Calculations on B trapped at a vacancy of N in V2N (space group P-31m) (the lowest of the inequivalent N sites) with DFT-r2SCAN (remark: not checked against measurements; the lowest interstitial has a host atom off its site, which may take a high barrier to reach; in the undisturbed crystal it would dissolve less, bind to vacancies more strongly and perhaps move faster) yield a log₁₀(N_vac/N_host) for a trapped B fraction of 0.5 at T = 100 °C of -28.6, a log₁₀(N_vac/N_host) for a trapped B fraction of 0.5 at T = 400 °C of -16.0 and a log₁₀(N_vac/N_host) for a trapped B fraction of 0.5 at T = 800 °C of -10.1.

With RPBE on rescaled r2SCAN geometries, we obtain for B trapped at a vacancy of O in IrO2 (space group P42/mnm) (remark: not checked against measurements) a log₁₀(N_vac/N_host) for a trapped B fraction of 0.5 at T = 100 °C of -11.4, a log₁₀(N_vac/N_host) for a trapped B fraction of 0.5 at T = 400 °C of -6.6 and a log₁₀(N_vac/N_host) for a trapped B fraction of 0.5 at T = 800 °C of -4.4.